Calculated properties

* In5 Ni1 Y1 (space group P4/mmm): r²SCAN E_f -0.39 eV atom⁻¹
* As1 B1 Se4 (space group I-4): r2SCAN+rVV10 me* 0.62 m₀
* Cs3La2TbS6 (space group C2/m): r2SCAN+rVV10 ΔE(VB1–VB2) 0.00 eV
* K2SnGeBr6 (space group R3): r2SCAN+rVV10 electron density-of-states effective mass 1.4 m₀, effective DOS Nc (T = 300 K) 4.3e+19 cm⁻³, energy separation between the two lowest conduction bands 0.00 eV, effective mass of a hole (m*h) 0.25 m₀, DOS effective mass m*_DOS (holes) 0.24 m₀, effective density of states at the valence band edge at 300 K 3e+18 cm⁻³
* Ge2 In3 Ru1 Y3 (space group P-62m): r²SCAN average interband contribution to Im(ε) in the 800–2500 nm range 17
* Cl3 Ir1 O1 (space group P4_2/mnm): r2SCAN+rVV10 5d orbital population per Ir atom (occupied states) 6.7, centre of gravity of the occupied Ir 5d states with respect to the Fermi energy -4.32 eV, 2p orbital population per O atom (occupied states) 4.7, centre of gravity of the occupied O 2p states with respect to the Fermi energy -5.36 eV, 3p orbital population per Cl atom (occupied states) 5.2, centre of gravity of the occupied Cl 3p states with respect to the Fermi energy -2.45 eV
* kolbeckite (ScPO4·2H2O): HSE computed minimum direct energy gap 7.11 eV, computed band gap including spin-orbit coupling 7.11 eV
* Cu1 Fr2 I6 Tl1 (space group Fm-3m): r2SCAN+rVV10 computed electronic band gap 0.00 eV
* AgNiCoF6 (space group C2/c): r2SCAN+U nearest-neighbour Co–F distance 1.93 Å, nearest-neighbour Ni–F distance 2.00 Å, nearest-neighbour Ag–F distance 2.40 Å
* Mg1 Zn6 Zr2 (space group P6/mmm): r²SCAN bare intraband plasma frequency ħω_p 3.78 eV, minimum unscreened plasma energy over polarizations 3.29 eV, lowest plasmon energy 14.84 eV, plasmonic quality factor −ε1/ε2 at 633 nm 0.09, solar absorptance αs (opaque) 41 %, visible transmittance T_vis at a film thickness of 10 nm 25 %
* BaNdMn2O6 (space group P4/mmm): r2SCAN+U (remark: 4f levels left out) computed full band gap of the gapped spin channel 2.95 eV
* Ba3Pd2Sb4 (space group C2/m): r2SCAN+rVV10 ωp 2.40 eV, square root of the mean-square Fermi velocity 4.10 ×10⁵ m/s, product of electrical resistivity ρ and carrier mean free path λ 36.3 ×10⁻¹⁶ Ω m², lowest plasma frequency ωp 1.61 eV, largest principal plasma frequency 3.15 eV, resistivity–mean free path product along the best axis 22.5 ×10⁻¹⁶ Ω m²